First-principles data

a collision-limit estimate on r2SCAN-D4//PBE0-D3(BJ) gives the gas-phase reaction YCp2(NEtMe) → YCp2 + NEtMe (remark: not checked against measurements) a log10 of an upper bound on the high-pressure rate constant in s⁻¹ (200 °C) of -15.7, a log10 of an upper bound on the high-pressure rate constant in s⁻¹ (300 °C) of -9.4 and a log10 of an upper bound on the high-pressure rate constant in s⁻¹ (400 °C) of -5.0.
HISS gives N on O's site in amorphous In-Ga-Zn oxide (In:Ga:Zn = 5:1:6) (at an O site originally bonded to Zn at 1.99 Å, In at 2.05 Å, Zn at 2.12 Å, In at 2.31 Å) (remark: a learned potential made the glass; not checked against measurements, and a related check on crystals missed; one site in one model) a reaction energy of filling the O vacancy (negative if favourable) (from ½N2, charge 0 when empty and -1 when filled, Fermi level at the conduction band minimum) of 0.81 eV and a reaction energy of filling the O vacancy (negative if favourable) (from ½N2, charge +2 when empty and -1 when filled, Fermi level at the conduction band minimum) of -0.36 eV.